DFT results

crystal & space group & theory & Se–neighbour distance averaged over the 5 closest atoms [angstrom] & Te–neighbour distance averaged over the 5 closest atoms [angstrom] \\
\hline
NaCu3ZrTeSeS2 & Cm, monoclinic & HSE06 & 2.621 & 2.807 \\